DFT results

LDA gives a (0001) film of Ir3Rh (about 11 Å thick, with Co for the outermost Ir) a work function of 4.96 eV.
HSEsol gives the (11-20) surface of Co3PtNi2 intermetallic (space group P3m1) (thickness t = 3.8 Å) (remark: doubtful: the run may have ended in a false, metastable or unconverged electronic or spin state) a density of states within about 0.2 eV of the Fermi level of 0.173 states/eV per atom and a spin polarisation near the Fermi level of 56.14 %.
HSE06 gives the (110) surface of HfTiGe4 (space group C2/m) (11.8 Å film) a density of states within about 0.2 eV of the Fermi level of 0.451 states/eV per atom.
HSE06 gives a (100)-oriented film of Fe5Rh intermetallic (roughly 13 Å in thickness, outermost Fe sites occupied by Os) a net moment of 2.05 μB/atom.